HfMoO5 [Pm] (+3% uniaxial strain parallel to [100]) was studied in DFT (PBE), where its longest distance from O to its first shell of neighbours equals 2.267 Å and its mean transverse strain equals -0.730 %. Within DFT (PBE), orthorhombic caustic soda (at 1.5 GPa) is found to have a longest distance from O to its first shell of neighbours of 0.973 Å and a change in volume of -6.416 %.